1. RbAgF3 [I4/mcm], r2SCAN structure: LAK + Boltzmann transport with a constant mean free path (remark: the same calculation in r2SCAN missed its lab check; the mean Hall coefficient's sign depends on the scattering that is assumed) ordinary RH (B ∥ a, B → 0, 295 K) -6.72 ×10⁻¹⁰ m³/C, ordinary Hall coefficient R0 in the low-field limit (T = 295 K, H ∥ c, negative for electrons) 3.23 ×10⁻¹⁰ m³/C, ordinary ⟨RH⟩ (295 K, B → 0, orientation average) -3.41 ×10⁻¹⁰ m³/C
2. pristine Au(111) surface, etch step HBr(g) → Br (on 3 Au) + H (on 1 Au) (HBr breaking its H-Br bond), 1.16 nm² slab cell: rev-vdW-DF2//r2SCAN+rVV10 (remark: not checked against measurements) binding energy of the reactant on the surface before reaction (negative if bound) -0.24 eV, reaction energy from the separated reactants to the product -0.29 eV
3. hexagonal 2H-MoSe2 (P63/mmc) with Se sites 1.56% occupied by P (5.0×10²⁰ dopants/cm³), layered crystal in bulk form, neutral dopant superlattice, r2SCAN+rVV10 cell parameters of the undoped host, SOC excluded: LAK on r2SCAN+rVV10 geometries (remark: not checked against measurements; the sampled k-points may miss some valleys) Fermi level position below the valence band maximum 0.185 eV, CBM position above EF 1.184 eV
4. CH3C(CH3)OH(a) → CH3C(CH2)OH(a) + H(a) on the Ir(111) facet: harmonic transition-state theory on r2SCAN+rVV10//rev-vdW-DF2 (remark: the same calculation in rev-vdW-DF2 missed its lab check on barriers) decadic logarithm of the forward rate coefficient in s⁻¹ at 200 °C 9.2, decadic logarithm of the forward rate coefficient in s⁻¹ at 300 °C 9.8, decadic logarithm of the forward rate coefficient in s⁻¹ at 400 °C 10.2, log10 of the backward rate constant in site⁻¹ s⁻¹ at 300 °C and unit coverages 5.8
5. Re(0001) with a terrace Cl density of 5.7 per nm², etch step *ReCl4 + *Cl → ReCl5(g) (the Re is an adatom, and takes Cl from the terrace), 1.05 nm² slab cell: rev-vdW-DF2//r2SCAN+rVV10 (remark: not checked against measurements; a structure isn't fully relaxed; the saddle may be that of another motion) reverse barrier from the adsorbed products 0.19 eV
6. α-cristobalite SiO2(101) surface with 4.9 NH2/nm², band of the rock of CH3 bonded to C (mixed with the C-C stretch of CH3 bonded to C; the 3rd highest in wavenumber of 4 such; 2 modes per cell) at the reacting site after the step N-H* + Hf(NEtMe)4 → N-Hf(NEtMe)3* + HNEtMe, 1.6 nm² per periodic cell: PBEsol (remark: such values missed their lab check in r2SCAN+rVV10; one of several forms of this termination; the product may have lower forms) harmonic vibrational frequency (intensity-weighted average) 869 cm⁻¹
7. bismuth- and fluorine-doped TiO2 anatase (1 Bi in place of titanium and 1 F in place of oxygen in 8 formula units), most stable of the configurations tested, unstressed: HSE06 on r2SCAN+rVV10 geometries (remark: the same calculation in r2SCAN+rVV10 missed its lab check; these methods wrongly put other TiO2 phases below rutile) energy relative to rutile -106.9 meV per formula unit
8. the gas-phase reaction Si(OH)(OtBu)3 + HF → SiF(OH)(OtBu)2 + tBuOH: ωB97M(2)//PBE0-D3(BJ) (remark: not checked against measurements) reaction enthalpy at 298 K -34.3 kJ/mol
9. the Σ25 (430)[001] symmetric tilt grain boundary in bcc Mo: RPBE (remark: the same calculation in r2SCAN missed its lab check) GB energy 1.500 J m-2
10. amorphous InGaZnO4, O atom (neighbours Ga at 1.84 Å (which has 5 O), Ga at 1.85 Å (4 O), Zn at 1.91 Å (4 O)), defect-free, quenched sample 7: r2SCAN (remark: not checked against measurements; a learned potential made the glass) ΔEB(O 1s, initial state) with respect to the pristine-film O average 0.47 eV
11. amorphous Ta2O5 with 4.7 OH per nm², reaction [C4H9S]* + Ru(tmm)(CO)3 → [C4H9S]Ru(tmm)(CO)2* + CO (Ru(tmm)(CO)3 = tricarbonyl(trimethylenemethane)ruthenium) at a full inhibitor layer of butanethiol (bound by BuSH + OH* → C4H9S* + H2O; 3.1 per nm²), 1.27 nm² cell: r2SCAN+rVV10 (remark: an unconfirmed saddle; one patch of a glass that a learned potential made; the slab has a lower form) Ru–S distance between the reacting atoms in the transition state 3.32 Å, Ru–C distance between the reacting atoms in the transition state 2.92 Å
12. the Si adatom on Si-terminated W5Si3-type W5Si3(110), top atoms shifted to the lowest form found in the cut's own cell: PBEsol (remark: not checked against measurements) 300 °C effective formation energy referred to the bulk crystal at stoichiometry 0.92 eV
13. gaseous Fe(CO)3(NMe3), name: tricarbonyl(trimethylamine)iron: ωB97M-V//ωB97X-D3(BJ) (remark: not checked against measurements; a ground state's spin is unsure) IP_ad 5.93 eV
14. pristine GaN(10-10), etch step *NH + HF(g) → F (on 1 Ga) + *NH-H (HF splitting its H-F bond; once the site has reacted with 1 HF), A_cell = 0.99 nm²: transition-state theory on HSE06-D3(BJ)//r2SCAN+rVV10 (remark: not checked against measurements; a higher saddle may lie on the way) log10 of the forward rate per vacant site (s⁻¹) from the gas at a reactant partial pressure of 1 Torr and 600 °C 3.7, log10(k/s⁻¹) for barrier crossing from the adsorbed state at 25 °C -2.5, log10(k/s⁻¹) for barrier crossing from the adsorbed state at 250 °C 4.2, log10(k/s⁻¹) for barrier crossing from the adsorbed state at 600 °C 7.8
15. hydroxylated m-HfO2(-111) with terminal and bridging OH coverages of 2.3 and 2.3 nm⁻², surface Hf atom (bonded to 6 O, and to N of the adsorbate; 1.5 Å below the adsorbate-free surface's top heavy atom) beside intact adsorbed SiMe3(NHSiMe3), surface coverage 0.76 nm⁻²: r2SCAN ΔSCF on r2SCAN+rVV10 geometries (remark: its lab check passed, but had no case like this; less sure for a transition metal in a compound) binding energy offset of the hafnium 4f7/2 photoemission peak from the substrate's own peak 0.14 eV, initial-state term of ΔEB(Hf 4f7/2) relative to the substrate line 0.12 eV, final-state component of the Hf 4f7/2 CLS (referenced to the substrate line) 0.02 eV
16. arsenic selenide (As2Se3) [C2/m, monoclinic], W-on-As substitution, Wyckoff position 4i, 6-fold coordinated by Se at 2.68 Å on average, chemical potentials chosen to minimize the formation energy, μ_W = -1.43 eV and μ_As = 0 eV referenced to the elements: r2SCAN+rVV10 with HSE06 band edges (remark: not checked against measurements) E_f(q = +3, EF = E_VBM) 0.22 eV, E_f(q = +2, EF = E_VBM) 0.61 eV, E_f(q = +1, EF = E_VBM) 1.00 eV, E_f(q = 0, EF = E_VBM) 1.77 eV, E_f(q = -1, EF = E_VBM) 2.58 eV, E_f(q = -2, EF = E_VBM) 3.59 eV
17. clean RuAl(110) surface, N atom (bonded to 2 C and Zr, and to Al of the surface) of intact adsorbed ZrCp(NMe2)3, surface coverage 1.00 nm⁻²: PBEsol ΔSCF on r2SCAN+rVV10 geometries (remark: not checked against measurements) shift in nitrogen 1s binding energy from that of nitrogen bonded to 2 C and Zr in gaseous cyclopentadienyl tris(dimethylamino)zirconium, after addition of the adsorbate-free surface's work function 0.24 eV
18. one Cr atom on free-standing monolayer 1T-PtSe2 with one Se vacancy in the upper face: r2SCAN+rVV10 (remark: not checked against measurements) Ea for penetration of the sheet from above, from the landing site 2.10 eV, energy barrier for penetration through the sheet from below, measured from the landing site 0.28 eV
19. clean TiN(100) surface, surface Ti atom (bonded to 5 N, and to C of the adsorbate; level with the adsorbate-free surface's top heavy atom) beside intact adsorbed acetylacetone (enol), surface coverage 0.86 nm⁻²: r2SCAN+rVV10 smallest bonded Ti–N distance 2.12 Å, longest Ti–N bond length 2.16 Å, d(Ti–C_ads) 2.27 Å
20. one Mo adatom on unsupported graphene with a divacancy whose 4 edge carbons are replaced in alternation by N and O: RPBE on r2SCAN+rVV10 geometries (remark: the same calculation in r2SCAN+rVV10 missed its lab check; a lower state that displaces an atom of the sheet isn't counted) E_sheet + E_free atom − E_sheet+atom at the most stable site 3.44 eV, energy at the most stable site relative to an adatom on the pristine sheet -3.61 eV
21. reaction Ta((CH3)3CN)(N(CH3)2)3(g) + 3/2 [Al(N(CH3)2)3]2(g) → Al3Ta(s) + CH3C(CH2)CH3(g) + 13/2 HN(CH3)2(g) + 9/2 CH3NCH2(g) + 2 HCN(g) + 3/2 H2(g): ωB97M-V with measured sublimation enthalpies and rev-vdW-DF2's formation energy of the solid (remark: this method missed its lab check) ΔH(298 K) of reaction 14.46 eV
22. clean (0001)-oriented α-Al2O3 surface, surface Al atom (bonded to 3 O, and to O of the adsorbate; 0.3 Å above the adsorbate-free surface's top heavy atom) beside intact adsorbed CO2, surface coverage 0.73 nm⁻²: r2SCAN+rVV10 smallest bonded Al–O distance 1.71 Å, longest Al–O bond length 1.74 Å, d(Al–O_ads) 2.01 Å
23. reaction Co(iPr-dad)2(g) + 3/2 Al(CH3)2Cl(g) → CoAl(s) + 1/2 AlCl3(g) + 23/6 CH3CHCH2(g) + 4 HCN(g) + 7/2 CH4(g), iPr-dad: 1,4-diisopropyl-1,4-diazabutadiene: rev-vdW-DF2 (remark: this method missed its lab check, putting depositions too far uphill) electronic reaction energy ΔEr 4.74 eV, Gibbs free energy of reaction at 200 °C and 1 bar partial pressure of each gas -2.87 eV, Gibbs free energy of reaction at 300 °C and 1 bar partial pressure of each gas -4.30 eV, Gibbs free energy of reaction at 400 °C and 1 bar partial pressure of each gas -5.71 eV
24. amorphous In-Ga-Zn-O (In:Ga:Zn = 2:1:2), O atom (bonded to 1 In and 2 Ga at 1.85 to 2.28 Å), melt-quench model no. 3, without defects: LAK on r2SCAN geometries (remark: such values missed their lab check; a learned potential made the glass; the sign means little, as η is near 1) ¹⁷O quadrupolar coupling constant C_Q -3.58 MHz